formula & system & functional & remark & result \\
\hline
Ga_Zn-doped cubic ZnS (F-43m) at 1.56% Zn-site occupancy (4.0×10^20 cm^-3) & periodic array of neutral dopants, at the undoped r2SCAN lattice, no spin-orbit coupling & DFT-r2SCAN & not checked against measurements & shift of the valence band edge on doping (aligned at the host's cores) -0.008 eV; spectral weight kept by the valence band edge 99 %; share of the valence band edge on Ga 0.1 %; spin splitting of the valence band edge (minority minus majority) 0.006 eV \\
amorphous In-Ga-O with In:Ga = 1:2 & interstitial H (charge +1) & DFT-r2SCAN & not checked against measurements; a learned potential made the glass; without the cell's charged background, about 0.2 eV higher per unit of positive charge; with the core hole its sign may differ; some sites aren't minima in HSE06; some sites include a lasting rearrangement of the glass & initial-state O 1s binding-energy shift (averaged over the O other than a hydroxyl's within 4 Å of the defect, relative to the same atoms without it, mean over 32 sites) 0.09 eV; initial-state O 1s binding-energy shift (averaged over the O other than a hydroxyl's within 4 Å of the defect, relative to the same atoms without it, lowest of 32 sites) -0.12 eV; initial-state O 1s binding-energy shift (averaged over the O other than a hydroxyl's within 4 Å of the defect, relative to the same atoms without it, highest of 32 sites) 0.20 eV \\